Computed values

compound; symmetry; case; functional; remark; HSE06 hole injection barrier from GaAs at the lowest-energy surface [eV]
monoclinic GaCl3 (gallium trichloride); P21/c; (100)-oriented surface; band alignment (HSE06, as a correction to r²SCAN+rVV10); about 0.5 eV more on a face of like energy; 3.24